First-principles data

We ran r2SCAN on V_O near the Al2O3/GaN(0001) interface (interface 1: amorphous Al2O3 on the (0001) Ga-terminated face of GaN, site 1.1 Å into the Al2O3, bonded to 2 Al + 1 Ga) (remark: one site in one model; a metastable level in HSE06; includes a wider rearrangement of the stack; not converged with the cell's size; the same calculation in HSE06 missed its lab check) and found that its Fermi level position above the GaN VBM where the stable charge state changes between +1 and 0 is 1.76 eV.
When an N vacancy with added F near the interface of SiO2 on the polar faces of GaN (1.3 Å into the GaN from interface 1, the Ga face, (0001), of GaN against SiO2) is calculated with HISS (remark: one site in one model; its depth differs with its charge; the same calculation in HSE06 missed its lab check), the Fermi level position above the GaN VBM where the stable charge state changes between +2 and 0 is 2.52 eV.
We ran TASK on interstitial H near the interface of pseudomorphic Al0.25Ga0.75N on GaN(0001) (0.1 Å into the Al0.25Ga0.75N from interface 2, the N face, (000-1), of GaN against Al0.25Ga0.75N, bonded to 1 Ga + 1 N at charge +1, bonded to 1 Al + 2 Ga at charge -1) (remark: one site in one model; its depth differs with its charge; the same calculation in HSE06 missed its lab check) and found that its Fermi level position above the GaN VBM where the stable charge state changes between +1 and -1 is 2.31 eV.